compound  system  theory  remark  zero-point correction to the adsorption energy before reaction [eV]
beta-Si₃N₄ (0001) surface, 6.0 NH₂/nm² + 6.0 NH/nm²  reaction N-SiH2(NEt2)* + NH2 → N-SiH2(NH2)* + NEt2 (ligand's substitution by a radical; following N-H* + SiH2(NEt2)2 → N-SiH2(NEt2)* + HNEt2; the grafted Si is bonded to one NH of the surface), periodic surface cell, 1.50 nm²  r2SCAN+rVV10  the surface has already gained unpaired spins  0.14